DFT results

rhombohedral silver orthotellurate (R-3, No. 148), (11-20) slab, 10.3 Å thick by HSE06 -> calculated smallest valence-to-conduction band gap at the same k-point 1.552 eV
rhombohedral Al4InAsSb4 (R3m, No. 160) by HSE06 -> calculated smallest valence-to-conduction band gap at the same k-point 0.539 eV
tetragonal calcium tungstate, (101) slab, 4.7 Å thick by HISS -> calculated smallest valence-to-conduction band gap at the same k-point 7.414 eV
ScAsTe (Pnma), (010) surface, 7.8 Å film by r²SCAN+SOC -> calculated smallest valence-to-conduction band gap at the same k-point 0.476 eV